According to r²SCAN, N-site Te at an IDB* on the (101̄0) plane in InN (P6₃mc, No. 186) (in the q = +1 charge state) has a Bader charge on Te at the site closest to the fault plane of -0.78 e, a dNN(Te), site closest to fault plane of 2.659 Å, a Bader charge of Te far from the fault of -0.74 e and a shortest bond length of Te in the bulk-like region away from the fault of 2.679 Å.
According to r²SCAN, Te on Mo's site at the coherent twin boundary on (112) in Mo (Im-3m) has a Bader charge on Te at the site closest to the fault plane of -0.69 e, a dNN(Te), site closest to fault plane of 2.782 Å, a Bader charge of Te far from the fault of -0.68 e, a shortest bond length of Te in the bulk-like region away from the fault of 2.784 Å and a relaxation volume far from the fault of 4.0 Å³.
According to r2SCAN (VASP), tellurium on a phosphorus site at a coherent twin boundary (CTB) on (111) in GaP (F4̄3m, No. 216) (rotational twin, charge state +1) has a Bader charge on Te at the site closest to the fault plane of -0.5 e, a minimum Te–Ga separation for the site nearest the fault plane of 2.646 Å, an off-center displacement of Te at the site closest to the fault plane of 0.00 Å, a Bader charge of Te far from the fault of -0.5 e, a shortest Te–Ga bond length far from the fault of 2.644 Å and a distance of the Te atom from its ideal site in the bulk-like region far from the fault of 0.00 Å.
At the r²SCAN level, decohesion at a (111) layer of tellurium atoms substituting for silicon in Si (Fd3̄m, No. 227) (1.95 Te atoms/nm² (1 per 4 primitive in-plane cells), charge-neutral supercell, cleavage plane between atomic layers 2.36 Å apart, Te in the crystal prior to cleavage) shows a partial charge on tellurium from Bader analysis of -0.52 e, a closest Te-Si contact of 2.615 Å and an out-of-plane expansion at the sheet of 0.11 Å.
At the r2SCAN (VASP) level, Te substituting for Ru at an intrinsic stacking fault (ISF) on (111) in Ru (Fm3̄m, No. 225) shows a Bader charge on Te at the site closest to the fault plane of 0.2 e, a minimum Te–Ru separation for the site nearest the fault plane of 2.729 Å, an off-center displacement of Te at the site closest to the fault plane of 0.06 Å, a Bader charge of Te far from the fault of 0.1 e, a shortest Te–Ru bond length far from the fault of 2.764 Å and a distance of the Te atom from its ideal site in the bulk-like region far from the fault of 0.00 Å.
According to r²SCAN, Te on Pt's site at the top of the slip by 1/6[11-2] on (111) in Pt (Fm-3m) has a Bader charge on Te at the site closest to the fault plane of 0.82 e, a dNN(Te), site closest to fault plane of 2.795 Å, a Bader charge of Te far from the fault of 0.84 e, a shortest bond length of Te in the bulk-like region away from the fault of 2.81 Å and a relaxation volume far from the fault of 6.0 Å³.